Q: What does GFN1-xTB (tight binding) give for B2NAs in R3m, #160?
A: The lowest optical phonon at the zone centre (negative if imaginary) is 111.8 cm⁻¹.

Q: What does GGA-PBEsol give for CaZnBr2 in R-3m (on the lattice of CaHgBr2)?
A: The lowest optical phonon at the zone centre (negative if imaginary) is -31.64 cm⁻¹, the mean electronic relative permittivity is 3.300, the long-wavelength refractive index (mean over directions) is 1.817 and the birefringence (extraordinary less ordinary index) is -0.159.

Task: estimate the PET-OMat-S (machine-learned potential) result for Ir6Zn3ZrAl2 in Immm, #71 (ε_biax = -1.5% in the (100) plane).
Answer: lowest optical phonon at the zone centre (negative if imaginary) 73.66 cm⁻¹

Q: What does r²SCAN give for Hf5Pd3 in P4/mmm, #123?
A: The lowest optical phonon at the zone centre (negative if imaginary) is 42.55 cm⁻¹.